DFT results

r2SCAN gives a (11-20)-oriented surface of O3TiV (space group No. 161) a molecular N2 adsorption energy (DFT, r2SCAN) of -0.79 eV.
r2SCAN predicts that a (10-10)-oriented surface of GaHf3N2 (space group No. 194) has a molecular N2 adsorption energy (DFT, r2SCAN) of -1.00 eV.
r2SCAN predicts that a (10-11)-oriented surface of AlGe3Ru4 (space group No. 146) has a molecular N2 adsorption energy (DFT, r2SCAN) of -1.11 eV.
r2SCAN gives a (0001)-oriented surface of Ba2RhZn (space group No. 194) a molecular N2 adsorption energy (DFT, r2SCAN) of -0.28 eV.